First-principles data

1. TaW2Se2S4 [No. 156]: r2SCAN+rVV10 nearest neighbours (W–S) 2.43 Å, nearest neighbours (Ta–Se) 2.56 Å
2. La4NiZn [No. 11]: r2SCAN meta-GGA nearest neighbours (La–Ni) 2.82 Å, nearest neighbours (La–Zn) 3.07 Å
3. Ca4VF10 [No. 12]: r2SCAN+U nearest neighbours (V–F) 2.14 Å, nearest neighbours (Ca–F) 2.29 Å
4. Pd4AuIn [No. 12]: r2SCAN meta-GGA nearest neighbours (Pd–In) 2.80 Å, nearest neighbours (Pd–Au) 2.81 Å, nearest neighbours (Pd–Pd) 2.81 Å
5. Ca3C3S [No. 8]: r2SCAN meta-GGA nearest neighbours (C–C) 1.33 Å, nearest neighbours (Ca–C) 2.34 Å, nearest neighbours (Ca–S) 2.82 Å
6. Y3Fe4Ge4 [No. 12]: r2SCAN meta-GGA nearest neighbours (Fe–Fe) 2.42 Å, nearest neighbours (Fe–Ge) 2.47 Å, nearest neighbours (Y–Ge) 2.94 Å
7. Na3MnCr2S6 [No. 12]: r2SCAN meta-GGA nearest neighbours (Cr–S) 2.42 Å, nearest neighbours (Mn–S) 2.42 Å, nearest neighbours (Na–S) 2.74 Å
8. Ti2VRu [No. 123]: r2SCAN meta-GGA nearest neighbours (Ti–Ru) 2.67 Å, nearest neighbours (Ti–V) 2.74 Å
9. Ca2CuGa3 [Pmm2]: r2SCAN meta-GGA nearest neighbours (Cu–Ga) 2.48 Å, nearest neighbours (Ga–Ga) 2.55 Å, nearest neighbours (Ca–Ga) 3.10 Å, nearest neighbours (Ca–Cu) 3.13 Å
10. Rb4PdP2S8 [P-1]: r2SCAN+rVV10 nearest neighbours (P–S) 2.01 Å, nearest neighbours (Pd–S) 2.34 Å, nearest neighbours (Rb–S) 3.27 Å
11. TiAuAl2 [No. 123]: r2SCAN meta-GGA nearest neighbours (Au–Al) 2.79 Å, nearest neighbours (Ti–Al) 2.79 Å
12. Ba2BiSe4 [No. 55]: r2SCAN+rVV10 nearest neighbours (Bi–Se) 2.82 Å, nearest neighbours (Ba–Se) 3.22 Å
13. SrAuInGa2 [No. 44]: r2SCAN meta-GGA nearest neighbours (Au–Ga) 2.54 Å, nearest neighbours (In–Ga) 2.74 Å, nearest neighbours (Sr–Ga) 3.38 Å
14. NaBrF6 [C2/m]: r2SCAN+rVV10 nearest neighbours (Br–F) 1.87 Å, nearest neighbours (Na–F) 2.24 Å
15. SrNiCuGe2 [I-4m2]: r2SCAN meta-GGA nearest neighbours (Cu–Ge) 2.41 Å, nearest neighbours (Ni–Ge) 2.41 Å, nearest neighbours (Sr–Ge) 3.28 Å
16. ScPtGaSi [No. 38]: r2SCAN meta-GGA nearest neighbours (Pt–Si) 2.45 Å, nearest neighbours (Ga–Si) 2.50 Å, nearest neighbours (Sc–Pt) 2.74 Å
17. Na3FeS3 [P21/c]: r2SCAN meta-GGA nearest neighbours (Fe–S) 2.24 Å, nearest neighbours (Na–S) 2.75 Å
18. Mg3Pd [No. 59]: r2SCAN meta-GGA nearest neighbours (Mg–Mg) 2.85 Å, nearest neighbours (Mg–Pd) 2.86 Å
19. Cu6CrO8 [No. 225]: r2SCAN+U nearest neighbours (Cu–O) 1.91 Å, nearest neighbours (Cr–O) 2.11 Å
20. ScAu6Zn8 [No. 148]: r2SCAN meta-GGA nearest neighbours (Au–Zn) 2.54 Å, nearest neighbours (Sc–Au) 2.76 Å
21. Ag6TiCl12 [No. 148]: r2SCAN+rVV10 nearest neighbours (Ti–Cl) 2.35 Å, nearest neighbours (Ag–Cl) 2.50 Å
22. TbCuIn [No. 189]: r2SCAN meta-GGA nearest neighbours (Cu–In) 2.72 Å, nearest neighbours (Tb–Cu) 2.98 Å
23. PbUF7 [No. 2]: r2SCAN+rVV10 nearest neighbours (U–F) 2.07 Å, nearest neighbours (Pb–F) 2.28 Å
24. Cs2SrCd2O4 [No. 12]: r2SCAN meta-GGA nearest neighbours (Cd–O) 2.10 Å, nearest neighbours (Sr–O) 2.57 Å, nearest neighbours (Cs–O) 2.92 Å
25. CrMn6GaN2 [No. 123]: r2SCAN meta-GGA nearest neighbours (Mn–N) 1.94 Å, nearest neighbours (Mn–Ga) 2.79 Å, nearest neighbours (Cr–Mn) 2.81 Å
26. RbPt3AlO8 [No. 8]: r2SCAN meta-GGA nearest neighbours (Al–O) 1.86 Å, nearest neighbours (Pt–O) 1.98 Å, nearest neighbours (Rb–O) 2.93 Å
27. Ni5Pt2Cu2 [No. 12]: r2SCAN meta-GGA nearest neighbours (Ni–Cu) 2.46 Å, nearest neighbours (Ni–Ni) 2.49 Å, nearest neighbours (Ni–Pt) 2.54 Å
28. K-phase YSiO2N [No. 15]: r2SCAN meta-GGA nearest neighbours (Si–O) 1.64 Å, nearest neighbours (Si–N) 1.69 Å, nearest neighbours (Y–O) 2.23 Å
29. Na2MgPo2 [No. 72]: r2SCAN+rVV10 nearest neighbours (Mg–Po) 2.88 Å, nearest neighbours (Na–Po) 3.19 Å
30. Sr3WN4 [Pbca]: r2SCAN meta-GGA nearest neighbours (W–N) 1.86 Å, nearest neighbours (Sr–N) 2.51 Å
31. gamma-NaAsSe2 [Pc]: r2SCAN+rVV10 nearest neighbours (As–Se) 2.33 Å, nearest neighbours (Na–Se) 2.92 Å
32. MgZn4Al [No. 71]: r2SCAN meta-GGA nearest neighbours (Zn–Zn) 2.48 Å, nearest neighbours (Zn–Al) 2.80 Å, nearest neighbours (Mg–Zn) 2.91 Å